Relaxed structures from a DFT study of NH3 on Se's site in free-standing monolayer 2H-WSe2

They can include metastable forms and reference structures, such as a clean host or a free molecule. Learned potentials proposed many of the starting structures, and made any amorphous part.

A slab (H3NSe71W36, charge +2), relaxed in rev-vdW-DF2:
111
Lattice="19.8263 0 0 -9.9132 17.1701 0 0 0 19" pbc="T T F"
Se 0 1.939 7.546
Se 3.355 1.938 7.702
Se 16.471 1.939 7.701
Se -1.668 4.788 7.712
Se 1.668 4.788 7.713
Se -8.259 16.167 7.7
Se -4.938 16.209 7.744
Se 4.938 16.209 7.743
Se 8.26 16.167 7.699
Se 6.625 1.916 7.768
Se 9.913 1.915 7.782
Se 13.201 1.916 7.767
Se 4.973 4.785 7.765
Se 8.267 4.776 7.787
Se 11.56 4.776 7.787
Se 14.853 4.785 7.765
Se -3.312 7.633 7.772
Se 0 7.642 7.755
Se 3.312 7.633 7.773
Se 6.615 7.635 7.787
Se 9.913 7.632 7.793
Se 13.211 7.635 7.786
Se -4.96 10.488 7.785
Se -1.655 10.494 7.778
Se 1.655 10.494 7.778
Se 4.96 10.488 7.785
Se 8.261 10.484 7.787
Se 11.565 10.484 7.787
Se -6.606 13.341 7.77
Se 6.607 13.341 7.77
Se 9.913 13.329 7.766
Se -3.304 13.351 7.778
Se 0 13.354 7.779
Se 3.303 13.351 7.778
Se -1.648 16.219 7.778
Se 1.648 16.219 7.777
H 1.684 0.942 9.26
H 18.142 0.942 9.259
W 3.316 0.001 9.404
W 6.6 0.008 9.449
W 13.226 0.008 9.449
W 16.511 0.001 9.403
W 0 0.075 9.354
W -1.597 2.855 9.353
W 1.597 2.855 9.353
W 4.959 2.872 9.438
W 14.867 2.872 9.437
W -3.296 5.706 9.439
W 0 5.702 9.407
W 3.296 5.706 9.439
W -4.966 14.317 9.45
W 4.966 14.317 9.449
W 8.269 14.311 9.438
W 11.558 14.31 9.438
W 9.913 0.008 9.463
W 8.26 2.866 9.466
W 11.566 2.866 9.466
W 6.61 5.726 9.467
W 9.913 5.725 9.476
W 13.217 5.726 9.466
W -1.652 8.575 9.451
W 1.652 8.575 9.451
W 4.957 8.578 9.467
W 8.261 8.585 9.476
W 11.565 8.584 9.476
W 14.869 8.578 9.467
W -3.307 11.444 9.464
W 0 11.444 9.461
W 3.308 11.445 9.464
W 6.612 11.447 9.467
W 9.913 11.443 9.467
W 13.214 11.447 9.467
W -1.654 14.311 9.46
W 1.655 14.311 9.46
N 0 1.943 10.428
Se 3.259 1.928 11.094
Se 6.594 1.911 11.137
Se 9.913 1.91 11.15
Se 13.233 1.911 11.136
Se 16.567 1.928 11.093
Se -1.618 4.708 11.091
Se 1.618 4.708 11.092
Se 4.944 4.766 11.134
Se 14.882 4.766 11.133
Se -3.294 7.609 11.135
Se 0 7.598 11.117
Se 3.294 7.609 11.136
Se -4.956 10.491 11.149
Se -1.651 10.482 11.141
Se 1.651 10.482 11.141
Se 4.956 10.491 11.149
Se -6.619 13.37 11.136
Se -3.313 13.36 11.139
Se 0 13.355 11.143
Se 3.313 13.361 11.139
Se 6.619 13.37 11.135
Se 9.913 13.366 11.133
Se -4.976 16.231 11.125
Se -1.66 16.222 11.139
Se 1.66 16.223 11.138
Se 4.976 16.231 11.124
Se -8.296 16.257 11.096
Se 8.296 16.257 11.096
Se 8.257 4.769 11.155
Se 11.569 4.769 11.154
Se 6.605 7.629 11.156
Se 9.913 7.631 11.161
Se 13.221 7.629 11.156
Se 8.261 10.496 11.156
Se 11.566 10.496 11.156
H 0.001 1.936 11.454

A slab (H3NSe71W36, charge +1, net moment 1 μB), relaxed in rev-vdW-DF2:
111
Lattice="19.8263 0 0 -9.9132 17.1701 0 0 0 19" pbc="T T F"
Se 0.03 1.915 7.538
Se -6.594 13.334 7.546
Se 6.589 13.325 7.542
Se 9.917 13.322 7.528
Se 8.201 16.148 7.461
Se -8.207 16.168 7.459
Se 3.275 1.941 7.592
Se 6.596 1.917 7.597
Se 9.913 1.913 7.599
Se 13.229 1.917 7.601
Se 16.541 1.949 7.595
Se -1.648 4.766 7.592
Se 1.655 4.771 7.593
Se 4.955 4.763 7.591
Se 8.259 4.762 7.591
Se 11.567 4.762 7.593
Se 14.872 4.767 7.595
Se -3.301 7.629 7.579
Se 0.001 7.637 7.576
Se 3.304 7.63 7.574
Se 6.606 7.617 7.576
Se 9.914 7.614 7.575
Se 13.221 7.619 7.577
Se -4.95 10.485 7.568
Se -1.65 10.497 7.573
Se 1.652 10.497 7.573
Se 4.949 10.481 7.564
Se 8.256 10.469 7.554
Se 11.573 10.47 7.554
Se -3.299 13.36 7.57
Se 0.001 13.365 7.579
Se 3.301 13.36 7.571
Se -4.955 16.23 7.574
Se -1.651 16.228 7.587
Se 1.655 16.229 7.59
Se 4.954 16.229 7.576
W 9.919 17.046 9.064
W 3.268 0.008 9.232
W 6.609 11.434 9.237
W 9.915 11.428 9.225
W 13.215 11.44 9.239
W -4.965 14.308 9.241
W 4.969 14.307 9.243
W 8.256 14.278 9.202
W 11.566 14.303 9.204
W 6.635 17.161 9.24
W 6.602 0.006 9.267
W 9.914 0.004 9.275
W 13.229 0.006 9.273
H 18.289 0.998 9.349
W -1.58 2.886 9.302
W 1.606 2.877 9.291
W 4.933 2.862 9.281
W 8.254 2.862 9.279
W 11.57 2.862 9.281
W 14.884 2.87 9.289
W -3.305 5.729 9.271
W 0.001 5.737 9.266
W 3.311 5.735 9.266
W 6.607 5.72 9.27
W 9.913 5.718 9.27
W 13.219 5.722 9.272
W -4.957 8.584 9.257
W -1.651 8.591 9.258
W 1.655 8.59 9.257
W 4.957 8.583 9.254
W 8.261 8.576 9.251
W 11.566 8.577 9.252
W 3.309 11.449 9.251
W -3.306 11.451 9.252
W 0.001 11.453 9.256
W -1.655 14.314 9.26
W 1.657 14.314 9.262
N 0.02 2.346 10.694
Se 3.251 1.897 10.949
Se -3.305 7.647 10.944
Se 0.002 7.648 10.945
Se 3.309 7.646 10.943
Se 6.61 7.635 10.941
Se 9.913 7.634 10.941
Se 13.216 7.638 10.943
Se -4.962 10.499 10.931
Se -1.654 10.503 10.937
Se 1.657 10.502 10.936
Se 4.962 10.494 10.931
Se 8.265 10.491 10.921
Se 11.562 10.492 10.923
Se 6.623 13.344 10.914
Se 9.918 13.343 10.887
Se -6.628 13.359 10.912
Se -3.317 13.36 10.933
Se 0.001 13.359 10.94
Se 3.318 13.358 10.933
Se -8.312 16.239 10.875
Se -4.99 16.218 10.921
Se -1.661 16.216 10.95
Se 4.989 16.212 10.931
Se 8.31 16.179 10.893
H 0.003 1.379 11.044
Se 6.592 1.905 10.957
Se 9.91 1.908 10.96
Se 13.227 1.906 10.963
Se 16.552 1.914 10.975
Se -1.656 4.808 10.961
Se 1.665 4.806 10.951
Se 4.953 4.773 10.956
Se 8.259 4.771 10.957
Se 11.565 4.773 10.958
Se 14.871 4.781 10.961
Se 1.66 16.215 10.952
H 0.033 2.932 11.541

A slab (H3NSe71W36), relaxed in rev-vdW-DF2:
111
Lattice="19.8263 0 0 -9.9132 17.1701 0 0 0 19" pbc="T T F"
Se 8.155 16.124 7.372
Se -8.222 16.21 7.439
Se 4.967 4.762 7.537
Se 8.276 4.759 7.538
Se -3.293 7.62 7.546
Se -0.005 7.637 7.535
Se 3.305 7.643 7.508
Se 6.618 7.616 7.508
Se 9.932 7.609 7.518
Se 13.239 7.608 7.536
Se -4.95 10.486 7.523
Se -1.661 10.498 7.526
Se 1.636 10.498 7.508
Se 4.944 10.482 7.485
Se 8.265 10.467 7.48
Se 11.584 10.47 7.499
Se -6.597 13.349 7.496
Se 6.573 13.313 7.46
Se 9.922 13.326 7.461
Se -3.313 13.368 7.526
Se -0.019 13.367 7.52
Se 3.277 13.353 7.492
Se -4.974 16.246 7.544
Se -1.668 16.234 7.542
Se 1.637 16.229 7.531
Se 4.915 16.214 7.486
Se 0.031 1.928 7.552
Se 6.596 1.919 7.559
Se 9.923 1.913 7.552
Se 13.256 1.918 7.557
Se 16.613 1.938 7.609
Se 3.266 1.957 7.579
Se -1.628 4.739 7.61
Se 14.904 4.746 7.573
Se 1.659 4.789 7.561
Se 11.592 4.757 7.55
W 9.789 17.032 9.008
W 8.235 14.27 9.119
W 11.56 14.312 9.146
W 3.265 0.027 9.213
W 6.595 0.009 9.231
W 9.906 0.002 9.224
W 4.944 2.875 9.245
W 8.265 2.864 9.231
W 11.586 2.855 9.234
W 6.621 5.725 9.209
W 9.928 5.717 9.217
W 13.24 5.714 9.235
W 0.019 5.762 9.246
W 3.336 5.762 9.209
W -4.95 8.586 9.216
W -1.649 8.6 9.219
W 1.656 8.602 9.199
W 4.966 8.592 9.18
W 8.271 8.578 9.182
W 11.577 8.576 9.198
W 3.301 11.448 9.175
W 6.604 11.427 9.156
W 9.915 11.43 9.157
W -6.611 11.45 9.188
W -3.311 11.457 9.205
W -0.006 11.457 9.199
W -4.975 14.315 9.201
W -1.664 14.318 9.212
W 1.644 14.309 9.196
W 4.943 14.295 9.16
W 6.606 17.087 9.156
W 3.305 17.164 9.21
W 14.911 2.844 9.258
W -1.511 2.866 9.346
W 1.628 2.932 9.296
W -3.292 5.735 9.252
H 18.975 1.131 9.922
N 0.131 2.524 10.827
Se 8.263 10.495 10.847
Se 6.606 13.333 10.828
Se 9.901 13.347 10.814
Se 8.246 16.148 10.823
Se -8.374 16.257 10.801
Se 16.595 1.838 10.913
Se 3.272 1.915 10.928
Se 6.605 1.914 10.915
Se 9.921 1.906 10.91
Se 13.24 1.885 10.915
Se -1.646 4.835 10.946
Se 4.975 4.795 10.905
Se 8.271 4.778 10.901
Se 11.576 4.767 10.909
Se 14.888 4.759 10.93
Se 1.722 4.886 10.918
Se 6.619 7.647 10.871
Se 9.918 7.638 10.88
Se 13.222 7.637 10.898
Se -3.301 7.662 10.912
Se 0.014 7.679 10.908
Se 3.327 7.676 10.879
Se -4.968 10.509 10.883
Se -1.655 10.516 10.889
Se 1.658 10.513 10.873
Se 4.962 10.501 10.854
Se 11.557 10.498 10.862
Se 3.309 13.35 10.859
Se -6.646 13.371 10.863
Se -3.324 13.366 10.886
Se -0.004 13.361 10.883
Se -4.997 16.221 10.889
Se -1.663 16.217 10.905
Se 1.653 16.206 10.89
Se 4.962 16.182 10.863
H 0.166 1.577 11.212
H 0.17 3.166 11.628

A slab (H3NSe71W36, charge -1, net moment 1 μB), relaxed in rev-vdW-DF2:
111
Lattice="19.8263 0 0 -9.9132 17.1701 0 0 0 19" pbc="T T F"
Se 0.004 1.91 7.044
Se 13.211 1.911 7.137
Se 16.512 1.921 7.076
Se -1.653 4.796 7.105
Se 14.864 4.775 7.139
Se 3.3 13.348 7.149
Se 6.608 13.348 7.137
Se 9.915 13.347 7.139
Se -8.238 16.203 7.106
Se 1.644 16.216 7.149
Se 4.955 16.215 7.124
Se 8.269 16.201 7.076
Se 6.583 1.91 7.179
Se 9.902 1.91 7.167
Se 4.951 4.766 7.194
Se 8.251 4.766 7.183
Se 11.558 4.769 7.16
Se -3.304 7.636 7.152
Se 0.012 7.611 7.167
Se 3.294 7.608 7.178
Se 6.601 7.624 7.182
Se 9.908 7.628 7.168
Se 13.215 7.633 7.158
Se -4.957 10.493 7.159
Se -1.65 10.489 7.159
Se 1.652 10.482 7.168
Se 4.953 10.483 7.166
Se 8.257 10.487 7.16
Se 11.566 10.49 7.157
Se -6.605 13.352 7.152
Se -3.307 13.359 7.159
Se -0.004 13.353 7.158
Se -4.968 16.238 7.168
Se -1.662 16.221 7.169
Se 3.195 1.971 7.3
Se 1.652 4.644 7.299
W 0.02 0.033 8.705
W -1.614 2.862 8.705
W 9.915 -0.001 8.841
W 13.223 0.002 8.815
W 16.55 0.016 8.765
W 11.572 2.857 8.836
W 14.882 2.857 8.801
W 13.219 5.721 8.832
W 16.523 5.715 8.816
W -4.955 8.583 8.837
W -1.649 8.579 8.838
W 8.26 8.587 8.85
W 11.565 8.585 8.842
W -6.609 11.449 8.837
W -3.305 11.447 8.838
W -0.002 11.447 8.841
W 3.304 11.449 8.841
W 9.912 11.449 8.832
W 6.608 11.455 8.836
W -4.96 14.315 8.838
W -1.653 14.307 8.841
W 1.653 14.309 8.832
W 4.961 14.312 8.815
W 8.264 14.322 8.801
W 11.559 14.312 8.816
W 6.6 0.001 8.857
W 4.982 2.886 8.89
W 8.254 2.852 8.858
W -0.031 5.711 8.85
W 3.339 5.734 8.888
W 6.604 5.721 8.87
W 9.915 5.722 8.85
W 1.649 8.577 8.856
W 4.944 8.584 8.857
W -6.635 17.15 8.852
W 1.383 2.707 9.035
Se 16.613 1.91 10.444
Se 8.31 16.295 10.444
Se 9.926 1.904 10.524
Se 13.248 1.903 10.5
Se -1.654 4.708 10.491
Se 1.642 4.784 10.549
Se 8.27 4.766 10.537
Se 11.576 4.763 10.519
Se 14.878 4.753 10.496
Se -3.302 7.614 10.511
Se -0.012 7.619 10.529
Se 6.61 7.641 10.537
Se 9.916 7.633 10.527
Se 13.221 7.626 10.517
Se -4.957 10.492 10.517
Se -1.655 10.488 10.518
Se 1.65 10.499 10.524
Se 4.959 10.506 10.523
Se 8.261 10.505 10.519
Se 11.563 10.498 10.517
Se -6.623 13.365 10.511
Se -3.31 13.355 10.518
Se 0.004 13.357 10.518
Se 3.315 13.368 10.51
Se 6.62 13.384 10.5
Se 9.903 13.37 10.496
Se -8.315 16.243 10.492
Se -4.973 16.212 10.53
Se -1.648 16.212 10.525
Se 1.669 16.219 10.51
Se 4.994 16.238 10.471
Se 3.31 1.893 10.551
Se 6.619 1.895 10.557
Se 4.968 4.776 10.574
Se 3.298 7.647 10.557
N 0.478 2.178 11.189
H 0.422 1.159 11.308
H -0.484 2.534 11.263
H 1.041 2.573 11.956

A slab (H3NSe71W36, charge -2), relaxed in r2SCAN+rVV10:
111
Lattice="19.7951 0 0 -9.8975 17.143 0 0 0 19" pbc="T T F"
Se -0.02 1.895 7.07
Se -1.666 4.821 7.149
Se -8.205 16.146 7.144
Se 6.582 1.9 7.248
Se 13.191 1.908 7.217
Se 16.49 1.928 7.156
Se 11.537 4.762 7.248
Se 14.835 4.773 7.218
Se -3.301 7.633 7.234
Se 0.018 7.603 7.248
Se 13.192 7.624 7.243
Se -4.946 10.478 7.244
Se -1.643 10.476 7.242
Se 8.243 10.467 7.249
Se 11.549 10.471 7.244
Se -6.587 13.325 7.234
Se -3.294 13.337 7.241
Se 0.004 13.334 7.243
Se 3.301 13.331 7.236
Se 6.598 13.325 7.217
Se 9.903 13.318 7.218
Se -4.951 16.211 7.242
Se 1.649 16.192 7.235
Se 4.955 16.194 7.205
Se 8.263 16.174 7.156
Se 9.89 1.906 7.254
Se 4.933 4.755 7.287
Se 8.234 4.756 7.272
Se 3.286 7.605 7.253
Se 6.586 7.61 7.273
Se 9.888 7.614 7.259
Se 1.653 10.472 7.254
Se 4.946 10.467 7.256
Se -1.649 16.194 7.252
Se 3.178 1.975 7.392
Se 1.649 4.622 7.394
W 0.094 0.02 8.736
W -1.586 2.927 8.74
W 16.531 0.022 8.823
W 6.599 0.004 8.919
W 13.211 0.005 8.882
W 8.238 2.838 8.927
W 4.993 2.86 8.945
W 11.559 2.851 8.905
W 14.856 2.859 8.859
W -3.298 5.712 8.876
W -0.06 5.697 8.901
W 6.588 5.708 8.94
W 9.896 5.71 8.922
W 13.196 5.716 8.9
W -4.947 8.573 8.906
W -1.643 8.57 8.902
W 1.654 8.569 8.924
W 4.928 8.571 8.93
W 8.244 8.572 8.923
W 11.546 8.571 8.913
W -6.597 11.43 8.906
W -3.295 11.431 8.906
W 0.002 11.432 8.91
W 3.302 11.437 8.912
W 6.599 11.441 8.906
W 9.899 11.428 8.901
W -8.249 14.293 8.876
W -4.944 14.292 8.9
W -1.645 14.284 8.908
W 1.657 14.29 8.902
W 4.961 14.295 8.882
W 8.255 14.291 8.858
W -6.64 17.095 8.895
W 0.01 17.141 8.91
W 3.321 5.748 8.95
W 1.253 2.632 9.108
Se 16.618 1.935 10.462
Se 14.856 4.747 10.541
Se 9.891 13.352 10.541
Se 5.002 16.222 10.519
Se 8.331 16.277 10.46
Se 3.27 1.887 10.569
Se 6.608 1.884 10.614
Se 9.913 1.9 10.575
Se 13.238 1.902 10.552
Se -1.655 4.712 10.552
Se 1.623 4.739 10.583
Se 4.94 4.755 10.609
Se 8.251 4.753 10.59
Se 11.558 4.754 10.572
Se -3.293 7.605 10.558
Se -0.01 7.598 10.57
Se 3.286 7.636 10.618
Se 6.593 7.625 10.591
Se 9.899 7.619 10.582
Se 13.202 7.616 10.571
Se -4.946 10.478 10.568
Se -1.648 10.472 10.569
Se 1.65 10.485 10.578
Se 4.953 10.491 10.577
Se 8.247 10.49 10.572
Se 11.547 10.483 10.571
Se -6.608 13.349 10.557
Se -3.301 13.337 10.568
Se 0.009 13.338 10.57
Se 3.318 13.353 10.563
Se 6.617 13.37 10.552
Se -8.296 16.224 10.552
Se -4.97 16.191 10.566
Se -1.642 16.186 10.575
Se 1.675 16.197 10.562
H -0.237 1.337 11.256
N 0.371 2.151 11.277
H -0.171 2.934 11.634
H 1.132 1.965 11.93

A slab (H3NSe71W36, charge -2), relaxed in rev-vdW-DF2:
111
Lattice="19.8263 0 0 -9.9132 17.1701 0 0 0 19" pbc="T T F"
Se -0.02 1.898 7.059
Se 16.517 1.932 7.138
Se -1.668 4.824 7.129
Se -8.222 16.176 7.126
Se 8.277 16.2 7.138
Se 6.591 1.901 7.222
Se 9.904 1.909 7.231
Se 13.211 1.91 7.195
Se 8.244 4.763 7.248
Se 11.554 4.768 7.225
Se 14.859 4.779 7.197
Se -3.306 7.643 7.212
Se 0.018 7.612 7.227
Se 3.289 7.618 7.228
Se 6.594 7.621 7.249
Se 9.903 7.626 7.236
Se 13.212 7.635 7.221
Se -4.956 10.494 7.223
Se -1.647 10.491 7.22
Se 1.654 10.488 7.231
Se 4.953 10.483 7.233
Se 8.254 10.484 7.226
Se 11.565 10.488 7.221
Se -6.6 13.348 7.212
Se 6.607 13.347 7.195
Se 9.916 13.341 7.197
Se -3.302 13.358 7.218
Se 0.002 13.354 7.221
Se 3.304 13.351 7.213
Se -4.961 16.238 7.222
Se -1.654 16.219 7.229
Se 1.65 16.216 7.211
Se 4.962 16.22 7.184
Se 4.937 4.76 7.267
Se 3.182 1.977 7.372
Se 1.65 4.63 7.372
W 0.089 0.019 8.74
W -1.592 2.929 8.743
W 16.557 0.022 8.819
W 6.61 0.004 8.913
W 13.228 0.004 8.876
W 8.248 2.841 8.92
W 5.002 2.858 8.939
W 11.576 2.854 8.898
W 14.877 2.862 8.854
W -3.302 5.72 8.872
W -0.062 5.704 8.898
W 6.597 5.716 8.933
W 9.91 5.718 8.915
W 13.216 5.724 8.894
W 3.321 5.762 8.944
W -4.956 8.584 8.9
W -1.646 8.582 8.897
W 1.657 8.584 8.918
W 4.933 8.583 8.922
W 8.255 8.586 8.916
W 11.563 8.585 8.906
W -6.61 11.449 8.9
W -3.301 11.448 8.899
W 0.001 11.449 8.903
W 9.913 11.446 8.895
W 3.305 11.455 8.905
W 6.608 11.46 8.9
W -8.263 14.316 8.872
W -4.954 14.314 8.895
W -1.649 14.307 8.902
W 1.658 14.312 8.895
W 4.966 14.316 8.877
W 8.264 14.313 8.854
W -6.653 17.123 8.893
W 0.008 17.166 8.903
W 1.27 2.646 9.106
Se 16.638 1.937 10.477
Se 5.007 16.246 10.529
Se 8.339 16.299 10.477
Se 3.281 1.889 10.582
Se 6.619 1.885 10.627
Se 9.927 1.902 10.584
Se 13.256 1.904 10.562
Se -1.66 4.721 10.568
Se 1.628 4.754 10.596
Se 4.945 4.761 10.616
Se 8.262 4.76 10.599
Se 11.575 4.761 10.581
Se 14.878 4.753 10.551
Se -3.299 7.616 10.57
Se -0.011 7.61 10.581
Se 6.602 7.636 10.6
Se 9.912 7.631 10.59
Se 13.221 7.627 10.58
Se 3.29 7.65 10.631
Se -4.956 10.494 10.578
Se -1.652 10.487 10.579
Se 1.651 10.502 10.588
Se 4.959 10.507 10.585
Se 8.259 10.506 10.582
Se 11.563 10.499 10.581
Se -6.619 13.37 10.569
Se -3.308 13.358 10.578
Se 0.007 13.359 10.58
Se 3.321 13.373 10.573
Se 6.624 13.389 10.563
Se 9.905 13.373 10.552
Se -8.308 16.246 10.567
Se -4.979 16.217 10.578
Se -1.645 16.211 10.585
Se 1.676 16.221 10.573
H -0.226 1.328 11.237
N 0.375 2.159 11.273
H -0.189 2.941 11.63
H 1.139 1.98 11.941
